## (110) Hf2TaNi surface (P4/mmm, #123), 11.0 Å film
LDA results
remark: doubtful: it includes the strain energy of another functional's geometry
surface energy: 2.38 J/m²

## Y2CBrCl (P1, #1)
r2SCAN+D3(BJ) results
remark: doubtful
effective mass of electrons: 0.56 m₀